[DD-PBE0 on HSE06 geometries] 4H-SiC in P63mc, Ru on Si's site, 4H polytype, charge -1, spin 1/2, on the hexagonal site of Si, about Cs symmetry, nucleus: Ru with 4 C at 2.00 to 2.07 Å, part of the defect and with the most spin (remark: not checked against measurements): quadrupole coupling eQVzz/h of ¹⁰¹Ru = -223 MHz